Computed values

ottemannite Sn2S3; HSE06+D3; calculated direct band gap: 1.10 eV; calculated energy gap including spin-orbit interaction: 1.05 eV; calculated density: 4.97 g/cm3; formation energy ΔEcp relative to the most competing phases: 2 meV/atom; vs experiment: band gap 1.1 eV, density 4.87 g/cm³ (ottemannite, synthetic)
tetragonal TmAgS2 in No. 109; r2SCANh (remark: 4f levels left out); calculated direct band gap: 3.26 eV; calculated energy gap including spin-orbit interaction: 1.93 eV
CuZnGaSe3 in Cm; DFT-HSE06; calculated direct band gap: 1.19 eV
monoclinic Ag5SbS4 in No. 9; DFT-HSE06; calculated direct band gap: 1.51 eV; vs experiment: Ag5SbS4 (stephanite, Cmc21): band gap 1.6 eV